{"formula": "adsorbate-free W(110)", "case": "W atom (in Cl3W; bonded to 3 Cl, and to 3 W of the surface) of reacted WCl5 (split into Cl3W (on W) and 2 × Cl (on W)), surface concentration Γ = 0.88 nm⁻²", "xc": "r2SCAN ΔSCF on r2SCAN+rVV10 geometries", "remark": "its lab check passed, but had no case like this; other products may be lower; less sure for a transition metal in a compound", "core-level W 4f7/2 binding energy (from the Fermi level, calibrated to one measured line) [eV]": 31.43, "core-level W 4f7/2 binding-energy shift (relative to the substrate's own line) [eV]": 0.04, "initial-state part of the W 4f7/2 shift (relative to the substrate's own line) [eV]": 0.37, "final-state (screening) part of the W 4f7/2 shift (relative to the substrate's own line) [eV]": -0.33}